Simulation summary

Calculations on vacancy-assisted Ca migration in AlTa2C (#194) (begun from Ca on an Al site and an Al vacancy, lowest pair configuration with Ca relocated to an Ta site) with DFT-r2SCAN yield a magnetic moment of Ca at the transition state of 0 Bohr magnetons, a transition-state relaxation volume of 12.4 Å³, a d_min(Ca-Ta) at the TS of 2.88 angstrom and a d_min(Ca-Al) at the TS of 3.01 angstrom.